KLuHgTe3 (space group R3m, #160) was studied in r²SCAN, where its ρ equals 6.29 g/cm3, its energy above the lowest-energy combination of other phases equals 34 meV atom⁻¹ and its cohesive energy equals 3.16 eV atom⁻¹.